Calculated properties

formula & symmetry & functional & shortest C–H distance [Å] & shortest C–O distance [Å] & shortest C–Cl distance [Å] \\
\hline
C₄H₈Cl₂O & C2/c & r²SCAN+rVV10 & 1.08 & 1.22 & 1.78 \\